Within optB88-vdW, Ti8Pd (I4/mmm) is found to have a calculated band-gap energy of 0.0 eV. Within HSEsol+SOC, YCdIn$_2$ (C2/m) is found to have a calculated band-gap energy of 0.0 eV.